* MnFe2Ni(100) slab in I4/mmm, #139, 5.2 Å thick: PET-OMat-S (machine-learned potential) γ_surf 2.6 J m⁻²
* BaZrIr(100) slab in P4/nmm, #129, 14.0 Å thick: r2SCAN+SOC γ_surf 1.0 J m⁻²
* Ca4Pt2Pd(0001) slab in R-3m, #166, 7.9 Å thick: MS1 γ_surf 0.6 J m⁻²
* CaLaO4(010) slab in Cm, #8, 4.0 Å thick: PBEsol γ_surf 0.8 J m⁻²
* BaIn2Ga2(100) slab in I4/mmm, #139, 4.7 Å thick: r2SCAN γ_surf 0.7 J m⁻²
* BaCaIrGa in R3m, (11-20) surface, 6.5 Å film: PET-OMat-S (machine-learned potential) γ_surf 0.5 J m⁻²
* α-NaVO3(110) slab, 13.8 Å thick: HSE06 γ_surf 0.3 J m⁻²
* ZrTi2C3(110) slab in I4/mmm, #139, 8.9 Å thick: r2SCAN+SOC (remark: doubtful: it includes the strain energy of another functional's geometry) γ_surf 1.6 J m⁻²
* CdZn2Se3 in P31m, (10-10) surface, 12.2 Å film: r2SCAN+D3(BJ)-ATM γ_surf 0.4 J m⁻²
* Sr2AlBiO6(100) slab in I4/m, #87, 11.1 Å thick: LDA (remark: doubtful: it includes the strain energy of another functional's geometry) γ_surf 1.4 J m⁻²
* AgAl3(100) slab in P4/nmm, #129, 12.9 Å thick: HSE06 (remark: doubtful: it includes the strain energy of another functional's geometry) γ_surf 1.0 J m⁻²
* Te in Pm-3m, (001) surface, 6.5 Å film: HSE06 (remark: doubtful: it includes the strain energy of another functional's geometry) γ_surf 0.3 J m⁻²